First-principles data

crystal	system	functional	remark	max. height of film O above the film's terminating cation layer [Å]
RuO2/o-Hf0.5Zr0.5O2/RuO2 stack in short circuit ((001)-oriented Pca2_1 film, O-terminated (100) electrodes)	8 cation planes thick, ordered alloy, rutile RuO2 strained to fit the film, abrupt single-domain model, polarization counted from cubic fluorite, with 1/2 H added for each outermost cation at its top interface, polarized toward the top interface, at the interface that the polarization points toward	r²SCAN+rVV10	not checked against measurements; an electrode reconstructed; the film reconstructed here	1.22